Calculated properties

Formula  Space group  System  Functional  ΔEf [eV per atom]
triclinic AgMo4O6F14  #2  -  r²SCAN  -2.39
monoclinic Sr2Pt2InH  #9  NM calculation  r²SCAN  -0.80
monoclinic Cd3V2O8  #12  -  r²SCAN  -2.00
triclinic Ba2BiO3I  #1  -  r2SCANh  -2.14
tetragonal Cs4Ni3AlO8  #81  -  r²SCAN  -1.58
tetragonal YNb2Os3  #123  -  r²SCAN  -0.26
cubic ThMgZn2  #225  -  r²SCAN  -0.23
trigonal YHfNbO6  #149  -  GGA-PBE  -3.19
IrTe6Cl3  R-3c  -  r2SCAN+rVV10  -0.46
cubic Li2CuSb  #216  -  r2SCAN+rVV10  -0.47
Ba2HgGe  Fm-3m  -  r²SCAN  -0.64
tetragonal CsSnBrCl2  #127  -  r2SCAN+rVV10  -1.59
cubic TiVRe2  #225  -  r²SCAN  -0.45
EuOs4B4  P42/n  -  r²SCAN  -0.36
cubic NaLi3TiSe4  #215  -  HSEsol  -1.32
rhombohedral LiRuMoO6  #146  -  r²SCAN  -1.68
CsAgHg2I6  P21  -  r2SCAN+rVV10  -0.60
Tl3InBr6  P21/c  -  r2SCAN+rVV10  -0.97
orthorhombic ThSiF8  #38  -  r2SCAN+rVV10  -3.86
rhombohedral Ag2TaNbO6  #146  -  r2SCANh  -2.17
ScAlCO  P63mc  -  r²SCAN  -1.93
tetragonal LuPt2Ge2  #129  -  r²SCAN  -0.83
rhombohedral Zr2SnO2Se4  #166  -  r2SCAN+rVV10  -1.89
MnV3(OH)12  P1  -  r2SCAN+U+rVV10  -1.56